Task: estimate the optB88-vdW//rev-vdW-DF2 result for the reaction HCOOH* → HCO* + OH* on Ru(0001) precovered with 1.3 PhEt per nm² (1.59 nm² cell, PhEt: ethylbenzene) (remark: the same calculation in rev-vdW-DF2 missed its lab check on clean surfaces' barriers; an adsorbed state may be short-lived).
Answer: reverse activation barrier from the separately adsorbed products 0.84 eV

Task: estimate the rev-vdW-DF2 result for the reaction SiF4* → SiF3* + F* on Si-terminated tetragonal MoSi2(112) precovered with 7.3 Si per nm² (1.24 nm² cell) (remark: this method missed its lab check on clean surfaces' barriers; the surface itself rearranges; the layer rearranges into a lower form than its reference; the search may have missed a lower arrangement of the layer).
Answer: reverse activation barrier from the separately adsorbed products 1.22 eV